{"formula": "hafnium dioxide", "sg": "Pca21, No. 29", "case": "N_O–Zr_Hf complex, charge 0, spin 1/2, on the O site with 3 Hf at a mean 2.10 Å, about C1 symmetry, nucleus: O with 4 Hf at 2.12 to 2.26 Å, 2.8 Å from the atom with the most spin", "xc": "HSE06", "remark": "the electron may be partly the host's own", "¹⁷O A-tensor eigenvalue of smallest magnitude [MHz]": -4.49, "¹⁷O principal hyperfine coupling constant (middle by magnitude) [MHz]": -4.54, "largest-magnitude principal value of the ¹⁷O hyperfine tensor [MHz]": -17.2, "core correction A_1c to the ¹⁷O Fermi-contact hyperfine coupling [MHz]": 3.22}
{"formula": "β-Ga2O3", "sg": "C2/m", "case": "Mo on Ga's site, charge +1, spin 1, on the Ga site with 6 O at a mean 2.00 Å, about C1 symmetry, nucleus: O with 2 Ga at 1.84 to 1.96 Å and 1 Mo at 2.03 Å, 2.03 Å from the atom with the most spin", "xc": "HSE06", "¹⁷O A-tensor eigenvalue of smallest magnitude [MHz]": -1.28, "¹⁷O principal hyperfine coupling constant (middle by magnitude) [MHz]": 4.96, "largest-magnitude principal value of the ¹⁷O hyperfine tensor [MHz]": -9.50, "core correction A_1c to the ¹⁷O Fermi-contact hyperfine coupling [MHz]": 3.80}
{"formula": "C-type yttrium(III) oxide", "case": "Fe_Y center, charge -2, spin 3/2, on the Y site with 6 O at a mean 2.28 Å, about C1 symmetry, nucleus: O with 4 Y at 2.23 to 2.30 Å, 3.77 Å from the atom with the most spin", "xc": "HSE06", "¹⁷O A-tensor eigenvalue of smallest magnitude [MHz]": 2.12, "¹⁷O principal hyperfine coupling constant (middle by magnitude) [MHz]": 2.27, "largest-magnitude principal value of the ¹⁷O hyperfine tensor [MHz]": 3.12, "core correction A_1c to the ¹⁷O Fermi-contact hyperfine coupling [MHz]": -0.30}
{"formula": "anatase titania", "case": "Co_Ti center, charge +1, spin 1, about Cs symmetry, nucleus: O with 1 Co at 1.77 Å and 2 Ti at 2.01 Å, 1.77 Å from the atom with the most spin", "xc": "HSE06", "remark": "a lower, rearranged state exists", "¹⁷O A-tensor eigenvalue of smallest magnitude [MHz]": 4.76, "¹⁷O principal hyperfine coupling constant (middle by magnitude) [MHz]": 11.1, "largest-magnitude principal value of the ¹⁷O hyperfine tensor [MHz]": -36.0, "core correction A_1c to the ¹⁷O Fermi-contact hyperfine coupling [MHz]": 9.16}
{"formula": "A-type lanthanum(III) oxide", "case": "Al_La–O_i complex, charge +1, spin 1/2, about C1 symmetry, nucleus: O with 1 O at 1.34 Å and 3 La at 2.57 to 3.18 Å, part of the defect and with the most spin", "xc": "HSE06", "¹⁷O A-tensor eigenvalue of smallest magnitude [MHz]": 49.1, "¹⁷O principal hyperfine coupling constant (middle by magnitude) [MHz]": 51.1, "largest-magnitude principal value of the ¹⁷O hyperfine tensor [MHz]": -249, "core correction A_1c to the ¹⁷O Fermi-contact hyperfine coupling [MHz]": 84.1}
{"formula": "HZO", "sg": "Pc, No. 7", "case": "Ga_Hf–W_Hf complex, polar orthorhombic phase, Hf and Zr in alternate (001) planes, charge -2, spin 3/2, about C1 symmetry, nucleus: O with 1 Hf at 2.03 Å and 2 Zr at 2.03 to 2.15 Å, 2.86 Å from the atom with the most spin", "xc": "HSE06", "¹⁷O A-tensor eigenvalue of smallest magnitude [MHz]": -7.65, "¹⁷O principal hyperfine coupling constant (middle by magnitude) [MHz]": -7.66, "largest-magnitude principal value of the ¹⁷O hyperfine tensor [MHz]": -10.4, "core correction A_1c to the ¹⁷O Fermi-contact hyperfine coupling [MHz]": 0.41}
{"formula": "alpha-aluminium oxide", "sg": "R-3c, No. 167", "case": "La_Al–Cu_i complex, charge +3, spin 1, about C1 symmetry, nucleus: O with 1 Cu at 1.92 Å and 4 Al at 1.93 to 2.14 Å, 1.92 Å from the atom with the most spin", "xc": "HSE06", "¹⁷O A-tensor eigenvalue of smallest magnitude [MHz]": -4.12, "¹⁷O principal hyperfine coupling constant (middle by magnitude) [MHz]": -4.18, "largest-magnitude principal value of the ¹⁷O hyperfine tensor [MHz]": -47.3, "core correction A_1c to the ¹⁷O Fermi-contact hyperfine coupling [MHz]": 11.3}
{"formula": "magnesia", "sg": "Fm-3m, No. 225", "case": "Ga_Mg–V_Mg complex, charge +2, spin 3/2, about C2v symmetry, nucleus: O with 6 Mg at 2.08 to 2.14 Å, 2.95 Å from the atom with the most spin, mean of 4 alike", "xc": "HSE06", "¹⁷O A-tensor eigenvalue of smallest magnitude [MHz]": 0.96, "¹⁷O principal hyperfine coupling constant (middle by magnitude) [MHz]": 1.00, "largest-magnitude principal value of the ¹⁷O hyperfine tensor [MHz]": -3.21, "core correction A_1c to the ¹⁷O Fermi-contact hyperfine coupling [MHz]": 1.10}